DFT results

Crystal	Symmetry	Theory	Hole density of states mass [m_e]	Effective density of valence states at 300 K [per cm³]	Distance to the next valence band of its spin [eV]
GdDyS<sub>2</sub>Cl<sub>2</sub>	Pmm2, #25	r2SCAN+rVV10	1.8	6.3e+19	0.13